At the HSE06 + Boltzmann transport with a constant mean free path level, YPtSn (No. 62) (r2SCAN structure, axes b < a < c) (remark: the same calculation in r2SCAN missed its lab check; so anisotropic that a polycrystal's value can lie far from the mean) shows an apparent charge-carrier density from the modulus of the mean Hall constant at 295 K of 2.63 ×10²² cm⁻³ and a Hall mobility at 295 K normalized to a 1 nm mean free path of 1.26 cm²/(V s).
According to r2SCAN + Boltzmann transport with a constant mean free path, LaRuSi2 (No. 11) (r2SCAN structure, axes b < a < c) (remark: this method missed its lab check) has an apparent charge-carrier density from the modulus of the mean Hall constant at 295 K of 3.37 ×10²² cm⁻³ and a Hall mobility at 295 K normalized to a 1 nm mean free path of 0.894 cm²/(V s).
At the PBEsol + Boltzmann transport with a constant mean free path level, fluorite-type PtGa2 (r2SCAN structure) (remark: the same calculation in r2SCAN missed its lab check) shows an apparent charge-carrier density from the modulus of the mean Hall constant at 295 K of 12.2 ×10²² cm⁻³ and a Hall mobility at 295 K normalized to a 1 nm mean free path of 0.631 cm²/(V s).
At the r2SCAN + SOC + Boltzmann transport with a constant mean free path level, A15 V3Sb (Pm-3n) (r2SCAN structure) (remark: the same calculation in r2SCAN missed its lab check) shows an apparent charge-carrier density from the modulus of the mean Hall constant at 295 K of 0.755 ×10²² cm⁻³ and a Hall mobility at 295 K normalized to a 1 nm mean free path of 2.61 cm²/(V s).
At the LAK + Boltzmann transport with a constant mean free path level, Ta4N5 (No. 87) (r2SCAN structure) (remark: the same calculation in r2SCAN missed its lab check; so anisotropic that a polycrystal's value can lie far from the mean) shows an apparent charge-carrier density from the modulus of the mean Hall constant at 295 K of 0.953 ×10²² cm⁻³.
According to HSE06 + Boltzmann transport with a constant mean free path, FeSi-type CoSi (r2SCAN structure) (remark: the same calculation in r2SCAN missed its lab check; its Fermi surface is small, so slight doping could change this greatly; may not be converged) has an apparent charge-carrier density from the modulus of the mean Hall constant at 295 K of 0.0328 ×10²² cm⁻³ and a Hall mobility at 295 K normalized to a 1 nm mean free path of 5.90 cm²/(V s).
According to r2SCAN + SOC + Boltzmann transport with a constant mean free path, SrAuCd (No. 62) (r2SCAN structure, axes b < a < c) (remark: the same calculation in r2SCAN missed its lab check) has an apparent charge-carrier density from the modulus of the mean Hall constant at 295 K of 4.00 ×10²² cm⁻³ and a Hall mobility at 295 K normalized to a 1 nm mean free path of 0.760 cm²/(V s).
According to r2SCAN + Boltzmann transport with a constant mean free path, PbNbS2 (P63/mmc) (r2SCAN structure) (remark: this method missed its lab check; so anisotropic that a polycrystal's value can lie far from the mean) has an apparent charge-carrier density from the modulus of the mean Hall constant at 295 K of 0.629 ×10²² cm⁻³ and a Hall mobility at 295 K normalized to a 1 nm mean free path of 4.21 cm²/(V s).
According to PBEsol + Boltzmann transport with a constant mean free path, tetragonal TiH2 (r2SCAN structure) (remark: the same calculation in r2SCAN missed its lab check) has an apparent charge-carrier density from the modulus of the mean Hall constant at 295 K of 2.67 ×10²² cm⁻³ and a Hall mobility at 295 K normalized to a 1 nm mean free path of 1.59 cm²/(V s).
At the HSE06 + Boltzmann transport with a constant mean free path level, Y3Tl5 (Cmcm) (r2SCAN structure, axes b < a < c) (remark: the same calculation in r2SCAN missed its lab check) shows an apparent charge-carrier density from the modulus of the mean Hall constant at 295 K of 2.20 ×10²² cm⁻³ and a Hall mobility at 295 K normalized to a 1 nm mean free path of 1.20 cm²/(V s).
According to r2SCAN + SOC + Boltzmann transport with a constant mean free path, LiPtAl2 (No. 225) (r2SCAN structure) (remark: the same calculation in r2SCAN missed its lab check) has an apparent charge-carrier density from the modulus of the mean Hall constant at 295 K of 2.48 ×10²² cm⁻³ and a Hall mobility at 295 K normalized to a 1 nm mean free path of 2.15 cm²/(V s).
At the r2SCAN + SOC + Boltzmann transport with a constant mean free path level, Rh3Te4 (C2/m) (r2SCAN structure, axes b < c < a) (remark: the same calculation in r2SCAN missed its lab check) shows an apparent charge-carrier density from the modulus of the mean Hall constant at 295 K of 1.32 ×10²² cm⁻³ and a Hall mobility at 295 K normalized to a 1 nm mean free path of 2.05 cm²/(V s).
According to LAK + Boltzmann transport with a constant mean free path, LaI (No. 194) (r2SCAN structure) (remark: the same calculation in r2SCAN missed its lab check; the structure isn't fully relaxed; without dispersion, so weakly bound layers or chains may lie too far apart; so anisotropic that a polycrystal's value can lie far from the mean) has an apparent charge-carrier density from the modulus of the mean Hall constant at 295 K of 0.834 ×10²² cm⁻³ and a Hall mobility at 295 K normalized to a 1 nm mean free path of 2.04 cm²/(V s).
At the HSE06 + Boltzmann transport with a constant mean free path level, Lu4Ru7Ge6 (No. 229) (r2SCAN structure) (remark: the same calculation in r2SCAN missed its lab check; the mean Hall coefficient's sign depends on the scattering that is assumed) shows an apparent charge-carrier density from the modulus of the mean Hall constant at 295 K of 0.840 ×10²² cm⁻³ and a Hall mobility at 295 K normalized to a 1 nm mean free path of 3.05 cm²/(V s).
At the LAK + Boltzmann transport with a constant mean free path level, Lu2Ni12P7 (P-6) (r2SCAN structure) (remark: the same calculation in r2SCAN missed its lab check; so anisotropic that a polycrystal's value can lie far from the mean) shows an apparent charge-carrier density from the modulus of the mean Hall constant at 295 K of 1.44 ×10²² cm⁻³ and a Hall mobility at 295 K normalized to a 1 nm mean free path of 1.54 cm²/(V s).
According to r2SCAN + Boltzmann transport with a constant mean free path, Ca5Pt2 (No. 15) (r2SCAN structure, axes b < c < a) (remark: this method missed its lab check) has an apparent charge-carrier density from the modulus of the mean Hall constant at 295 K of 1.51 ×10²² cm⁻³ and a Hall mobility at 295 K normalized to a 1 nm mean free path of 1.48 cm²/(V s).
According to r2SCAN + SOC + Boltzmann transport with a constant mean free path, Ni2TiSn (No. 225) (r2SCAN structure) (remark: the same calculation in r2SCAN missed its lab check; the lattice has imaginary phonons at 295 K in one or more functionals) has an apparent charge-carrier density from the modulus of the mean Hall constant at 295 K of 2.07 ×10²² cm⁻³ and a Hall mobility at 295 K normalized to a 1 nm mean free path of 2.33 cm²/(V s).
At the r2SCAN + SOC + Boltzmann transport with a constant mean free path level, lacunar spinel GaNb4S8 (r2SCAN structure) (remark: the same calculation in r2SCAN missed its lab check) shows an apparent charge-carrier density from the modulus of the mean Hall constant at 295 K of 0.636 ×10²² cm⁻³ and a Hall mobility at 295 K normalized to a 1 nm mean free path of 2.21 cm²/(V s).
At the HSE06 + Boltzmann transport with a constant mean free path level, La3Ru8B6 (No. 69) (r2SCAN structure, axes a < b < c) (remark: the same calculation in r2SCAN missed its lab check) shows an apparent charge-carrier density from the modulus of the mean Hall constant at 295 K of 12.3 ×10²² cm⁻³ and a Hall mobility at 295 K normalized to a 1 nm mean free path of 0.273 cm²/(V s).
According to LAK + Boltzmann transport with a constant mean free path, Nb2C (No. 62) (r2SCAN structure, axes b < c < a) (remark: the same calculation in r2SCAN missed its lab check) has an apparent charge-carrier density from the modulus of the mean Hall constant at 295 K of 0.439 ×10²² cm⁻³ and a Hall mobility at 295 K normalized to a 1 nm mean free path of 3.82 cm²/(V s).
At the PBEsol + Boltzmann transport with a constant mean free path level, ThCr2Si2-type LaPd2As2 (r2SCAN structure) (remark: the same calculation in r2SCAN missed its lab check) shows an apparent charge-carrier density from the modulus of the mean Hall constant at 295 K of 1.79 ×10²² cm⁻³ and a Hall mobility at 295 K normalized to a 1 nm mean free path of 1.93 cm²/(V s).
According to LAK + Boltzmann transport with a constant mean free path, LuPt2Si (No. 62) (r2SCAN structure, axes c < b < a) (remark: the same calculation in r2SCAN missed its lab check) has an apparent charge-carrier density from the modulus of the mean Hall constant at 295 K of 1.94 ×10²² cm⁻³ and a Hall mobility at 295 K normalized to a 1 nm mean free path of 1.46 cm²/(V s).
At the PBEsol + Boltzmann transport with a constant mean free path level, LiRhAl2 (No. 225) (r2SCAN structure) (remark: the same calculation in r2SCAN missed its lab check) shows an apparent charge-carrier density from the modulus of the mean Hall constant at 295 K of 10.8 ×10²² cm⁻³ and a Hall mobility at 295 K normalized to a 1 nm mean free path of 0.690 cm²/(V s).
According to LAK + Boltzmann transport with a constant mean free path, L21 Ni2ScAl (r2SCAN structure) (remark: the same calculation in r2SCAN missed its lab check) has an apparent charge-carrier density from the modulus of the mean Hall constant at 295 K of 4.85 ×10²² cm⁻³ and a Hall mobility at 295 K normalized to a 1 nm mean free path of 1.42 cm²/(V s).